Computed values

Calculations on NaHg2GaTe4 (I-42m) (on the lattice of AgHg2GaTe4) with HLE17 yield a calculated energy gap of 0.81 eV.
With HSE06, we obtain for Mg2CdHgTe4 (P3m1) a calculated energy gap of 1.33 eV.
With HISS, we obtain for rubidium hexafluorotantalate(V) (Fm-3m) a calculated energy gap of 9.90 eV.
With HSE06, we obtain for the scandium indium aluminum nitride Sc3In2Al2N7 (R-3m) (under biaxial strain of -1% in the (0001) plane) a calculated energy gap of 1.65 eV.
With r²SCAN, we obtain for the lutetium manganese silicide LuMn2Si2 (I4/mmm) a calculated energy gap of 0.00 eV.
With HSEsol, we obtain for SnGe (P63mc) (-0.5% uniaxial strain along [0001]) a calculated energy gap of 0.00 eV.
With HSE06, we obtain for AsIn6P5 (P-4m2) a calculated energy gap of 1.19 eV.
With HSE06, we obtain for intermetallic Li3CeBi2 (P-3m1) (under biaxial strain of +1.5% in the (10-10) plane) a calculated energy gap of 0.33 eV.
Calculations on the zinc cadmium mercury telluride ZnCd2Hg3Te6 (P3m1) with HISS yield a calculated energy gap of 0.88 eV.
Calculations on Sr2IrH5 (I4mm) (+1.2% uniaxial strain along [001]) with evGW@r²SCAN yield a calculated energy gap of 1.87 eV.
With r²SCAN+rVV10, we obtain for As2F2O6Ti (P-3) a calculated energy gap of 3.75 eV.
With HSE06, we obtain for Ta4CoSi (I422) (-0.8% uniaxial strain along [110]) a calculated energy gap of 0.00 eV.
Calculations on ordered AlP0.75As0.25 (Amm2) with LDA yield a calculated energy gap of 1.26 eV.
With WC, we obtain for the strontium iron silver oxide Sr2FeAgO6 (R-3) a calculated energy gap of 0.00 eV.
Calculations on CdO2S2Zn3 (C2) (under biaxial strain of +2% in the (001) plane) with evGW@r²SCAN yield a calculated energy gap of 2.50 eV.
Calculations on WPt5 (P2/m) with HSEsol yield a calculated energy gap of 0.00 eV.
Calculations on TaW2Nb (Pm) (on the lattice of TaW2Mo) with optB86b-vdW yield a calculated energy gap of 0.00 eV.
Calculations on francium astatide (Pm-3m) with HSE06 yield a calculated energy gap of 3.40 eV.
With PBEsol, we obtain for the indium tin antimonide InSnSb2 (R-3m) a calculated energy gap of 0.00 eV.
Calculations on the strontium palladium germanide SrPd2Ge2 (I4/mmm) with HSE06 yield a calculated energy gap of 0.00 eV. In experiments on SrPd2Ge2 (I4/mmm), the band gap is 0 eV (ThCr2Si2 type, a metal, no gap).
With WC, we obtain for the cesium barium phosphide CsBaP (P4/nmm) a calculated energy gap of 0.90 eV.
Calculations on Al3AsSb2 (P3m1) (pressurized to 1 GPa) with r²SCAN0 yield a calculated energy gap of 1.95 eV.
With HISS, we obtain for Mn3Si (Pm-3m) (on the lattice of Mn3Ge) a calculated energy gap of 0.00 eV. Experiment gives unstrained Mn3Si (Fm-3m) a band gap of 0 eV (metallic, no gap).
Calculations on 2H-TaS2 (P63/mmc) (+3% uniaxial strain along [11-20]) with HSE06+D3(BJ) yield a calculated energy gap of 0.00 eV.